DFT results

LAK on r2SCAN geometries predicts that an O atom (bonded to 1 Ga and 2 Zn; 2.43 Å from the defect) at interstitial H (charge -1; as H on metal; nearest metals Zn at 1.6 Å, Zn at 1.8 Å, Ga at 2.9 Å, Zn at 3.2 Å and Zn at 3.3 Å) in a-GaZnO (Ga:Zn = 1:1) (remark: such values missed their lab check; a learned potential made the glass; usually not the lowest form at this charge) has a quadrupole coupling C_Q of ¹⁷O of 4.18 MHz. HSE06-D3(BJ)//r2SCAN+rVV10 gives the ligand transfer F* + PCl3 → Cl* + PFCl2, which hands Cl to a top Li atom (originally bonded to 5 F) on LiF(100) (1.18 nm² cell) (remark: r2SCAN+rVV10 missed its lab check on barriers; the products lie above the transition state; the saddle covers only part of the step) an activation barrier (from the adsorbed state) of 1.53 eV and a transition-state energy (relative to the separated reactants) of 0.89 eV. r2SCAN molecular dynamics gives the recoil ejection of H from the surface of HF-dosed clean amorphous HfO<sub>2</sub>, 10.0 HF/nm² (PKA: H with 1 H–F bond to the surface, depth from topmost atom: 2.12 Å, direction: outward normal, cell: 1.19 nm², temperature: 0 K) (remark: not checked against measurements; a weaker kick sends it skimming sideways, and might free it in the end; a learned potential made the glass) a threshold recoil energy of 7.51 eV and a ratio of the threshold recoil energy to the frozen-atom removal energy of 1.25. HSE06 gives a complex of an O vacancy and 2 substitutional La (replacing 2 neighboring Hf) close to the amorphous HfO<sub>2</sub>/amorphous SiO<sub>2</sub> interface (distance from interface 1 into the amorphous HfO<sub>2</sub>: 5.5 Å) (remark: one site in one model; a lower structure may be missing; includes a wider rearrangement of the stack; a hybrid's energy for a metal is a doubtful reference; not checked against measurements) a passivation reaction energy (negative if exothermic) exchanging atoms with double hcp La and hcp Hf (Fermi level at mid-gap of amorphous HfO2) of 1.04 eV. rev-vdW-DF2//r2SCAN+rVV10 predicts that the etch step (*AsH)(*Br)2GaBr → the surface without it + GaBr3(g) (GaBr3 leaving; once the site has reacted with 3 HBr) on clean (110) surface of In<sub>0.5</sub>Ga<sub>0.5</sub>As (1.46 nm² slab cell) (remark: not checked against measurements; no saddle was found; the alloy is an ordered stand-in) has an activation barrier of 1.42 eV. rev-vdW-DF2 on r2SCAN+rVV10 geometries predicts that one Si atom on suspended graphene with a hexavacancy whose 6 rim carbons are each passivated by one F (remark: r2SCAN+rVV10 missed the one such barrier measured; a trap on the path costs more to leave; leaving the opening costs more; partly strain, at r2SCAN+rVV10's lattice constant) has a barrier to pass through the sheet from where it lands of 0.39 eV. r2SCAN+rVV10 on r2SCAN geometries gives an extra Cs atom in amorphous Si2N2O (charge +1, Fermi level at mid-gap, mean over cells' lowest sites) (remark: not checked against measurements; a learned potential made the glass; the guest binds to a flaw of the glass in some cells; the glass settled further in some cells) a solution energy (against bulk Cs) of -1.30 eV and a solution energy (against a free Cs atom) of -2.07 eV. HSE06 on r2SCAN geometries gives an O atom (bonded to 2 Ga and 1 Zn; 3.18 Å from the defect) at an O vacancy (charge 0; the missing O was bonded to 2 Ga and 1 Zn; nearest metals Zn at 1.6 Å, Ga at 1.7 Å, Ga at 1.7 Å, Ga at 3.2 Å and Ga at 3.7 Å) in a-GaZnO (Ga:Zn = 5:1) (remark: such values missed their lab check; a learned potential made the glass) a quadrupole coupling C_Q of ¹⁷O of 6.04 MHz. harmonic transition-state theory on r2SCAN+rVV10//rev-vdW-DF2 gives the reaction RhO(acac)* → Rh(acac)* + O* on Rh(100) (acac: acetylacetonate) (remark: the same calculation in rev-vdW-DF2 missed its lab check on barriers) a log10 of the forward rate constant in s⁻¹ (200 °C) of 7.6, a log10 of the forward rate constant in s⁻¹ (300 °C) of 8.5, a log10 of the forward rate constant in s⁻¹ (400 °C) of 9.2 and a log10 of the backward rate constant in s⁻¹ (300 °C, per site at unit coverages) of 8.2. HISS gives the point defect V<sub>O</sub> in θ-Al<sub>2</sub>O<sub>3</sub> (O site in a shell of 3 Al, mean radius 1.83 Å, charge states +1 and 0 with net moments of 1 μB and 0 μB respectively, the 0 state being metastable) (remark: one charge is never the lowest (negative U); such values missed their lab check) a relaxation energy (charge +1, from the geometry of charge 0) of 1.73 eV, a Huang Rhys factor (charge +1, from the geometry of charge 0) of 32, an effective phonon energy (charge +1, along the +1/0 configuration coordinate) of 48 meV, a relaxation energy (charge 0, from the geometry of charge +1) of 1.64 eV, a Huang Rhys factor (charge 0, from the geometry of charge +1) of 29 and an effective phonon energy (charge 0, along the +1/0 configuration coordinate) of 49 meV. PBEsol on HSE06 geometries gives the point defect Ni<sub>Si</sub> in Si<sub>2</sub>N<sub>2</sub>O [Cmc2<sub>1</sub>, no. 36] (charge 0, spin 2, about C1 symmetry, nucleus: N with 2 Si at 1.69 Å and 1 Ni at 1.85 Å, 1.85 Å from the atom with the most spin) an isotropic ¹⁴N hyperfine coupling a of 9.13 MHz, an axial ¹⁴N hyperfine coupling b (A∥ = a + 2b) of -2.21 MHz, a quadrupole coupling eQVzz/h of ¹⁴N of -0.86 MHz and a net spin on the atom (in its Voronoi cell) of 0.357 electrons. TASK on r2SCAN geometries gives InAlP<sub>2</sub> (P-4m2) containing 1.4×10²¹ Si atoms/cm³ in place of 12.5% of the Al atoms (periodically doped ordered alloy, neutral impurities, r2SCAN cell parameters from before doping, excluding SOC) (remark: not checked against measurements; the sampled k-points may miss some valleys) a Fermi level above the conduction band edge (undoped host with as many electrons in jellium) of 0.306 eV.